Mg2PdSn (P63/mmc, no. 194) by r2SCAN meta-GGA → interband contribution to ε2 at 3 eV 18, interband contribution to ε2 at 5 eV 5.4
ZrTa2AlC2 (P63/mmc, no. 194) by r2SCAN meta-GGA → interband contribution to ε2 at 3 eV 17, interband contribution to ε2 at 5 eV 9.9